First-principles data

the CdSnWO<sub>6</sub>(100) surface (P4<sub>2</sub>nm, #102) (7.3 Å film) was studied in HISS, where its E<sub>vac</sub> − E<sub>VBM</sub> equals 9.2 eV.
A sheet of ZrSn<sub>2</sub>S<sub>5</sub>Se (Cm, #8) (2 layers) was studied in TASK, where its E<sub>vac</sub> − E<sub>VBM</sub> equals 6.6 eV.
A sheet of VOF<sub>3</sub> (Cmc2<sub>1</sub>, #36) (2 layers) was studied in mBEEF, where its E<sub>vac</sub> − E<sub>VBM</sub> equals 10.6 eV.
Within DFT-HSE06, an atomically thin sheet of copper(II) tetracyanoborate (CuB2C8N8) is found to have an E<sub>vac</sub> − E<sub>VBM</sub> of 10.7 eV.
the In<sub>2</sub>PAs(100) surface (Pmn2<sub>1</sub>, #31) (6.3 Å film) was studied in DFT-PBEsol, where its E<sub>vac</sub> − E<sub>VBM</sub> equals 5.1 eV.
the Ca<sub>2</sub>Hf<sub>3</sub>O<sub>8</sub>(100) surface (C2/m, #12) (10.5 Å film) was studied in OFR2, where its E<sub>vac</sub> − E<sub>VBM</sub> equals 4.0 eV.
Within r2SCAN+D3(BJ), the La<sub>2</sub>ZnVO<sub>6</sub>(11-20) surface (R-3, #148) (11.1 Å film) is found to have an E<sub>vac</sub> − E<sub>VBM</sub> of 4.3 eV.
Within r2SCAN+D3(BJ), a sheet of CaS<sub>2</sub>C<sub>2</sub>O<sub>6</sub>F<sub>6</sub> (R-3, #148) (1 layer) is found to have an E<sub>vac</sub> − E<sub>VBM</sub> of 8.3 eV.
Within DFT-HSE06, a neutral Ga vacancy in a sheet of RhGaSe3 (20-atom cell) (remark: doubtful) is found to have an E<sub>vac</sub> − E<sub>VBM</sub> of 6.0 eV.
the Hg<sub>2</sub>Zn<sub>3</sub>Se<sub>4</sub>Te(010) surface (R3m, #160) (6.3 Å film) was studied in HSE03, where its E<sub>vac</sub> − E<sub>VBM</sub> equals 5.9 eV.
Within DFT-PBEsol, S substituting for Se (3-fold site) in a sheet of As2Se3 (1 in 27) is found to have an E<sub>vac</sub> − E<sub>VBM</sub> of 5.3 eV.
Within DFT-r2SCAN, the (111) face of Tl2PtCl6 (thallium chloroplatinate) (#225) (16.8 Å thick film) is found to have an E<sub>vac</sub> − E<sub>VBM</sub> of 7.0 eV.
the SnSi<sub>3</sub>(100) surface (Pmmn, #59) (12.1 Å film, hydrogen-capped) was studied in DFT-HSE06, where its E<sub>vac</sub> − E<sub>VBM</sub> equals 5.0 eV.
Within HISS, the Al<sub>2</sub>NP(110) surface (Pmc2<sub>1</sub>, #26) (12.0 Å film) is found to have an E<sub>vac</sub> − E<sub>VBM</sub> of 6.0 eV.
Within rMS-RPBEl, a sheet of GeRhTe<sub>3</sub> (R-3, #148) (2 layers) is found to have an E<sub>vac</sub> − E<sub>VBM</sub> of 4.7 eV.
A sheet of SnI<sub>2</sub>O<sub>6</sub>F<sub>2</sub> (P2<sub>1</sub>, #4) (1 layer) was studied in r2SCAN+SOC, where its E<sub>vac</sub> − E<sub>VBM</sub> equals 7.6 eV.
Within DFT-PBEsol, the BeZnS<sub>2</sub>(100) surface (Pna2<sub>1</sub>, #33) (6.2 Å film) is found to have an E<sub>vac</sub> − E<sub>VBM</sub> of 6.3 eV.
the Sr<sub>2</sub>AsI(11-20) surface (R-3m, #166) (9.1 Å film) was studied in DFT-PBEsol, where its E<sub>vac</sub> − E<sub>VBM</sub> equals 3.5 eV.
the CsVSSe<sub>2</sub>(100) surface (P-1, #2) (10.9 Å film) was studied in DFT-PBEsol, where its E<sub>vac</sub> − E<sub>VBM</sub> equals 3.9 eV.
the YSc<sub>4</sub>AlN<sub>6</sub>(100) surface (C2/m, #12) (9.5 Å film) was studied in mTASK, where its E<sub>vac</sub> − E<sub>VBM</sub> equals 2.5 eV.
Within PBEsol+D3(BJ), the SnGe<sub>4</sub>C(100) surface (I-4m2, #119) (3.8 Å film, hydrogen-capped) is found to have an E<sub>vac</sub> − E<sub>VBM</sub> of 4.0 eV.
A (100) film of Cs3Rb2I5 (about 8 Å thick ({211} on the underlying cubic axes)) was studied in DFT (LDA), where its E<sub>vac</sub> − E<sub>VBM</sub> equals 4.9 eV.
the Cu<sub>2</sub>GeS<sub>2</sub>Te(100) surface (Imm2, #44) (3.9 Å film) was studied in DFT-PBEsol, where its E<sub>vac</sub> − E<sub>VBM</sub> equals 4.8 eV.
the In<sub>2</sub>Ga<sub>2</sub>BAs<sub>5</sub>(100) surface (I-4m2, #119) (7.9 Å film) was studied in DFT-HSE06, where its E<sub>vac</sub> − E<sub>VBM</sub> equals 4.9 eV.
Within DFT-PBEsol, the Ba<sub>2</sub>Si(010) surface (Pnma, #62) (10.5 Å film) is found to have an E<sub>vac</sub> − E<sub>VBM</sub> of 2.2 eV.
the Ni<sub>2</sub>Ge<sub>3</sub>O<sub>8</sub>(110) surface (C2/m, #12) (14.6 Å film) was studied in HSE03, where its E<sub>vac</sub> − E<sub>VBM</sub> equals 7.6 eV.
Within vdW-DF2, a sheet of TaWReS<sub>6</sub> (Cm, #8) (1 layer) is found to have an E<sub>vac</sub> − E<sub>VBM</sub> of 6.0 eV.
Within DFT-HSE06, the (110) facet of anatase (TiO<sub>2</sub>) (6.7 Å film) is found to have an E<sub>vac</sub> − E<sub>VBM</sub> of 7.5 eV. Measurements on TiO2 (anatase, I41/amd) find an ionisation energy of 7.3 eV (valence band maximum relative to vacuum).
Within DFT (LDA), the In<sub>5</sub>NP<sub>3</sub>As(010) surface (Cm, #8) (8.1 Å film) is found to have an E<sub>vac</sub> − E<sub>VBM</sub> of 5.4 eV.
Within vdW-DF-C09, a sheet of Hf<sub>3</sub>TiS<sub>2</sub>Se<sub>6</sub> (C2, #5) (1 layer) is found to have an E<sub>vac</sub> − E<sub>VBM</sub> of 5.8 eV.
the Cu<sub>2</sub>HgSiSSe<sub>3</sub>(010) surface (Cm, #8) (4.0 Å film) was studied in DFT (LDA), where its E<sub>vac</sub> − E<sub>VBM</sub> equals 5.5 eV.
Within DFT-r2SCAN, the barite-type SrSO<sub>4</sub>(001) surface (10.3 Å film) is found to have an E<sub>vac</sub> − E<sub>VBM</sub> of 7.3 eV.